Calculated properties

Calculations on the Ti2Pd2Sn(10-11) surface (space group R-3m) (3.7 Å film) with r2SCAN+SOC yield a magnetization M of 0.39 Bohr magnetons per atom.
With r2SCAN meta-GGA, we obtain for neutral antisite W on the Al sublattice (WAl) (site 1 of 6) in TiNbW2Al12 (space group Pmmm) (32-atom cell, from the pure elements) a formation energy of 1.25 eV.